{"formula": "FeGa2MnPt2Ti2", "sg": "P-4m2, #115", "case": "Mn-site Cr (CrMn), 1 in 4", "xc": "DFT-PBEsol", "substitution energy [eV]": 0.42}
{"formula": "In4Y3", "sg": "R-3, #148", "case": "In-site Zn (ZnIn) (8-fold site), 1 in 16", "xc": "DFT-HSE06", "substitution energy [eV]": 0.23}
{"formula": "BiInO4", "sg": "P2/c, #13", "case": "O-site F (FO) (next to 2 Bi and 1 In), 1 in 16", "xc": "r2SCAN+rVV10", "substitution energy [eV]": -1.65}
{"formula": "moncheite (platinum ditelluride)", "case": "Pt-site Hf (HfPt), 1 in 9", "xc": "r2SCAN-L", "remark": "doubtful: it includes the strain energy of another functional's geometry", "substitution energy [eV]": -0.54}
{"formula": "YZnZr", "sg": "Cmcm, #63", "case": "Zr-site Sc (ScZr), 1 in 12", "xc": "DFT-r2SCAN", "substitution energy [eV]": -0.18}
{"formula": "C2Ge3Si3Sn2", "sg": "I-4m2, #119", "case": "Si-site In (InSi) (next to 4 C), 1 in 15", "xc": "r2SCAN+SOC", "remark": "doubtful: it includes the strain energy of another functional's geometry", "substitution energy [eV]": -1.21}
{"formula": "Mg4S5Te3Zn4", "sg": "P3m1, #156", "case": "Te-site Bi (BiTe) (site 3 of 3), 1 in 9", "xc": "DFT-PBEsol", "remark": "doubtful", "substitution energy [eV]": 2.05}
{"formula": "BaNaO7ScSi2", "sg": "P21/m, #11", "case": "O-site N (NO) (site 1 of 5), 1 in 14", "xc": "DFT-r2SCAN", "substitution energy [eV]": 5.03}
{"formula": "NbSe6Te2W3", "sg": "Pm, #6", "case": "W-site Mo (MoW) (site 1 of 3), 1 in 6", "xc": "r2SCAN+rVV10+SOC", "remark": "doubtful: it includes the strain energy of another functional's geometry", "substitution energy [eV]": -0.58}
{"formula": "FeLa2LiO6", "sg": "R-3, #148", "case": "Fe-site Ga (GaFe), 1 in 4", "xc": "DFT-PBEsol", "remark": "not the ground state; doubtful", "substitution energy [eV]": 2.15}
{"formula": "antiperovskite OSnSr3", "sg": "Pm-3m, #221", "case": "Sr-site Ag (AgSr), 1 in 24", "xc": "DFT (LDA)", "remark": "doubtful: it includes the strain energy of another functional's geometry", "substitution energy [eV]": 1.94}
{"formula": "zinc oxide", "case": "Zn-site Rh (RhZn), 1 in 18", "xc": "DFT-r2SCAN", "substitution energy [eV]": 3.91}
{"formula": "AgMg2Pt9", "sg": "P4/mmm, #123", "case": "Mg-site In (InMg), 1 in 8", "xc": "DFT-r2SCAN", "substitution energy [eV]": 0.94}
{"formula": "C5Ge7", "sg": "Cm, #8", "case": "Ge-site Mn (MnGe) (site 5 of 7), 1 in 21", "xc": "r2SCAN+rVV10", "remark": "doubtful: it includes the strain energy of another functional's geometry", "substitution energy [eV]": 0.19}
{"formula": "C11b molybdenum digermanide", "case": "Mo-site Hf (HfMo), 1 in 16", "xc": "DFT-HSE06", "substitution energy [eV]": 0.43}
{"formula": "Al16Rh7Ti6", "sg": "Fm-3m, #225", "case": "Ti-site Hf (HfTi), 1 in 6", "xc": "DFT-r2SCAN", "substitution energy [eV]": -0.27}
{"formula": "In2Ni6SbSn", "sg": "P-6m2, #187", "case": "Ni-site Co (CoNi) (next to 2 In, 6 Ni and 3 Sb), 1 in 24", "xc": "PET-OMat-S (machine-learned potential)", "substitution energy [eV]": 0.28}
{"formula": "Au4Ca3Sn", "sg": "R-3m, #166", "case": "Au-site Pt (PtAu) (14-fold site), 1 in 16", "xc": "DFT-PBEsol", "substitution energy [eV]": -0.02}
{"formula": "AlCoCu4Ru2", "sg": "R3m, #160", "case": "Ru-site Mn (MnRu) (next to 3 Al, 1 Co, 7 Cu and 3 Ru), 1 in 8", "xc": "AM05", "remark": "doubtful: it includes the strain energy of another functional's geometry", "substitution energy [eV]": -0.05}
{"formula": "AgInGa2", "sg": "P4/mmm", "case": "Au substituting for Ag, 1 in 8", "xc": "MACE-MPA-0 (machine-learned potential)", "substitution energy [eV]": -0.36}
{"formula": "S6Se4Sn4Ta", "sg": "P3m1, #156", "case": "Sn-site In (InSn) (site 2 of 4), 1 in 12", "xc": "MACE-MPA-0 (machine-learned potential)", "remark": "doubtful: it includes the strain energy of another functional's geometry", "substitution energy [eV]": 0.23}
{"formula": "KLa2O6Ta", "sg": "R3, #146", "case": "Ta-site Ti (TiTa), 1 in 4", "xc": "DFT-r2SCAN", "substitution energy [eV]": 2.61}
{"formula": "diniobium carbide", "sg": "P-3m1, #164", "case": "Nb-site Au (AuNb), 1 in 18", "xc": "DFT-PBEsol", "substitution energy [eV]": 2.34}
{"formula": "As2Ga2InP", "sg": "Cm, #8", "case": "As-site Te (TeAs) (next to 3 Ga and 1 In), 1 in 12", "xc": "r2SCAN+D4", "remark": "doubtful", "substitution energy [eV]": 1.13}
{"formula": "titanium diselenide", "sg": "C2/m, #12", "case": "Ti-site Ta (TaTi), 1 in 12", "xc": "rVV10", "substitution energy [eV]": 0.94}
{"formula": "NbCrN", "sg": "P4/nmm", "case": "B substituting for N, 1 in 8", "xc": "DFT-HSE06", "substitution energy [eV]": 2.22}
{"formula": "CdI2", "sg": "P-3m1", "case": "Zn substituting for Cd (site 3 of 3), 1 in 12", "xc": "DFT (LDA)", "substitution energy [eV]": 0.26}
{"formula": "Al3Ga4N7", "sg": "Cm, #8", "case": "Ga-site Zn (ZnGa) (site 4 of 4), 1 in 8", "xc": "GAM", "remark": "doubtful: it includes the strain energy of another functional's geometry", "substitution energy [eV]": 2.64}
{"formula": "Al3As5Ga3P", "sg": "Pmm2, #25", "case": "Ga-site Si (SiGa) (next to 3 As and 1 P), 1 in 6", "xc": "PET-OMat-S (machine-learned potential)", "substitution energy [eV]": 1.02}
{"formula": "β-gallium(III) selenide", "case": "Ga-site Ir (IrGa) (site 1 of 2), 1 in 12", "xc": "PET-OMat-S (machine-learned potential)", "substitution energy [eV]": 2.96}
{"formula": "MgYGe", "sg": "I4/mmm", "case": "Al substituting for Ge, 1 in 10", "xc": "DFT-r2SCAN", "substitution energy [eV]": 1.60}
{"formula": "Cu3N", "sg": "Pm-3m", "case": "Sc substituting for Cu, 1 in 24", "xc": "DFT-HSE06", "remark": "doubtful: it includes the strain energy of another functional's geometry", "substitution energy [eV]": -0.42}